compound, symmetry, case, method, density of states within about 0.4 eV of the Fermi level [states/eV per atom]
V2AlC MAX phase, -, "neutral Al vacancy defect (Va_Al), 32-atom cell", DFT (LDA), 0.642
rhombohedral Ru2Pt, R32, "neutral Pt vacancy defect (Vac_Pt), 24-atom cell", DFT-PBEsol, 1.077